Computed values

Calculations on the reaction Hf* + F* + HNMe2(g) → Hf(NMe2)* + HF(g) at a top Hf atom (originally bonded to 6 F; already out on the surface, 6.3 Å from its lattice site) on F-terminated m-HfO<sub>2</sub>(-111) (18.3 F nm⁻²) (surface: rebuilt, cell area: 1.31 nm²) with ωB97M-V//r2SCAN+rVV10 (remark: not checked against measurements; includes a rearrangement of the surface; the surface has many rebuilt forms, and lower ones may exist; the surface is metastable, as it has a lower form) yield a reaction energy of the ligand's uptake of 0.73 eV.
Calculations on the reaction Zr(HCOO)3* + F* + HCOOH(g) → Zr(HCOO)4* + HF(g) at a top Zr atom (originally bonded to 6 F) on β-ZrF<sub>4</sub>(-111) surface (cell area 1.80 nm²) with rev-vdW-DF2//r2SCAN+rVV10 (remark: not checked against measurements; a state may be metastable) yield a reaction energy of the ligand's uptake of 0.20 eV.
Calculations on the reaction Al* + F* + iPrOH(g) → Al(OiPr)* + HF(g) at a top Al atom (originally bonded to 5 F) on (01-12) surface of α-AlF<sub>3</sub> at its pentacoordinate site (cell area 1.92 nm²) with HSE06-D3(BJ)//r2SCAN+rVV10 (remark: not checked against measurements) yield a reaction energy of the ligand's uptake of -0.05 eV.
Calculations on the reaction Sn(HCOO)2* + F* + HCOOH(g) → Sn(HCOO)3* + HF(g) at a top Sn atom (originally bonded to 5 O and 1 F) on fluorinated rutile SnO<sub>2</sub>(110) surface with F coverage of 9.3 nm⁻² (cell area 1.29 nm²) with r2SCAN+rVV10 (remark: not checked against measurements; a state may be metastable; sensitive to the slab's thickness) yield a reaction energy of the ligand's uptake of 0.22 eV.
With r2SCAN+rVV10, we obtain for the reaction Co* + Cl* + HBr(g) → CoBr* + HCl(g) at the added Co atom (originally bonded to 4 Cl) on CoCl<sub>2</sub>(10-14) with a single extra CoCl<sub>2</sub> formula unit (cell area 1.49 nm²) (remark: not checked against measurements) a reaction energy of the ligand's uptake of -0.14 eV.
With HSE06-D3(BJ)//r2SCAN+rVV10, we obtain for the reaction Sc(C2H5)2* + F* + C2H6(g) → Sc(C2H5)3* + HF(g) at a top Sc atom (originally bonded to 5 F) on ScF3(100) at its fivefold site (1.62 nm² cell) (remark: not checked against measurements; includes a rearrangement of the surface) a reaction energy of the ligand's uptake of 3.18 eV.
With rev-vdW-DF2//r2SCAN+rVV10, we obtain for the reaction HfH3* + F* + SiH4(g) → HfH4* + SiH3F(g) at a top Hf atom (originally bonded to 6 F) on HfF4(-111) (1.78 nm² cell) (remark: not checked against measurements) a reaction energy of the ligand's uptake of 1.04 eV.
Calculations on the reaction Ga(HCOO)* + F* + HCOOH(g) → Ga(HCOO)2* + HF(g) at a top Ga atom (originally bonded to 6 F) on GaF3(01-12) at its sixfold site (2.01 nm² cell) with HSE06-D3(BJ)//r2SCAN+rVV10 (remark: not checked against measurements; a state may be metastable) yield a reaction energy of the ligand's uptake of -0.33 eV.